Calculated properties

1. InGa2P2Sb (Cm): PBEsol+D3 hole mass (harmonic mean over directions) 0.084 m_e
2. B₂MgS₄ (I4/m, No. 87): GGA-PBEsol hole mass (harmonic mean over directions) 0.624 m_e, shear modulus (Hill average) 26.79 GPa, Young's modulus (Hill average) 65.82 GPa, elastic constant C11 67.45 GPa, elastic constant C12 20.25 GPa